Calculated properties

HSE06 hybrid DFT run on Pb2SrBa7Te10 (No. 38) (remark: doubtful: the cell and its end members may not have kept one structure) finished: ΔH_mix relative to Sr4PbTe5 (I4/mmm) and Ba4PbTe5 (I4/mmm) = 5.897 meV atom⁻¹
DFT (PBEsol) run on Ga7As4Sb3 (No. 1), Ge_Sb defect (site 1 of 3), sublattice concentration 1/6 finished: calculated occupied-unoccupied gap = 0.000 eV
WC run on B-Ta2O5 (No. 15), (110) facet, thickness t = 9.1 Å (remark: doubtful: it includes the strain energy of another functional's geometry) finished: surface energy γ = 1.03 J/m^2
r2SCAN meta-GGA run on Zn3Hg2Se3Te2 (No. 8), (010) facet, thickness t = 6.3 Å finished: E_vac − E_VBM = 5.55 eV
PET-OMAD-S (machine-learned potential) run on Zr3HfSe4H8 (No. 160) finished: bulk modulus = 130 GPa
SevenNet-0 (machine-learned potential) run on Y8As4PSe3 (No. 166), neutral Va_Y defect (next to 3 As, 1 P and 2 Se), relative to the pure elements, supercell of 32 atoms finished: formation enthalpy = 3.07 eV
BLYP run on Au5Sc (No. 12) (remark: doubtful: it includes the strain energy of another functional's geometry) finished: enthalpy of formation = -0.31 eV atom⁻¹
r²SCAN+rVV10 run on ordered Hg0.5Zn0.5S (No. 33), Cl_S defect (site 1 of 2), sublattice concentration 1/16 finished: substitution energy E_sub = 0.50 eV
HSE06 hybrid DFT run on AgYSe2 (No. 113), (100) facet, thickness t = 6.6 Å finished: calculated min. direct gap = 3.308 eV
r2SCAN meta-GGA run on Ni4Pt4Mg (No. 139) (remark: doubtful) finished: atomic volume = 13.3 Å³ per atom
r2SCAN meta-GGA run on Nb2TaTiC3 (No. 160), neutral Va_Ti defect, 28-atom simulation cell finished: near-Fermi-level density of states (DOS, window half-width ≈ 0.4 eV) = 0.354 states/eV per atom
HSE06 hybrid DFT run on Ta3ZrBa4O12 (No. 166) (remark: doubtful: it includes the strain energy of another functional's geometry) finished: enthalpy of formation = -2.99 eV atom⁻¹